Within HSE06, Li3POSe3 (space group Cm) is found to have an avg. 1NN shell distance (O site) of 1.567 Å. Within r²SCAN, FrNa2AsO4 (space group I-42m) (remark: doubtful: two programs disagree under PBEsol) is found to have an avg. 1NN shell distance (O site) of 1.702 Å.